DFT results

compound & space group & system & functional & result \\
\hline
SrRhGe$_{3}$ & I4mm, No. 107 & Sr 3d5/2 core level & HSE06 & E$_{B}$ referred to the Fermi level 131.66 eV \\
ordered Mg$_{0.25}$Cd$_{0.5}$Zn$_{0.25}$Se & I$\bar{4}$, No. 82 & - & r²SCAN+rVV10 & Mg-projected ⟨ω$_{ph}$⟩ 254 cm-1; Cd-projected ⟨ω$_{ph}$⟩ 100 cm-1; Zn-projected ⟨ω$_{ph}$⟩ 143 cm-1; Se-projected ⟨ω$_{ph}$⟩ 149 cm-1 \\
La$_{3}$PtGa$_{5}$O$_{14}$ & P321, No. 150 & - & r2SCAN & Ga–O nearest-neighbor distance 1.81 Å; Pt–O nearest-neighbor distance 2.02 Å; La–O nearest-neighbor distance 2.42 Å \\
cubic CsK$_{2}$Sb & - & conduction-band electrons & HSE06 + SOC & peak thermoelectric power factor per relaxation time at room temperature for a thermopower magnitude of 100 μV/K or more 1.7 ×10¹⁰ W/(m K² s); peak thermoelectric power factor per relaxation time at 600 K for a thermopower magnitude of 100 μV/K or more 23 ×10¹⁰ W/(m K² s) \\